DFT results

NiSi2–silicon junction (A orientation, doping density 3 × 10²⁰ per cm³) by PBE => electron barrier Φ_e 0.315 eV, ideal work of adhesion 2.25 J/m^2, Fermi-level depth (in the slab's own bands) 0.00 eV, log10 of the p-type specific contact resistivity -8.89 Ω cm²
B-type CoSi2 contact to 3 × 10²⁰ cm⁻³ doped Si with 2/3 monolayer of As in atomic plane 2 by PBE => electron barrier Φ_e -0.138 eV, ideal work of adhesion 2.27 J/m^2, Fermi-level depth (in the slab's own bands) 0.14 eV, log10 of the p-type specific contact resistivity -8.15 Ω cm²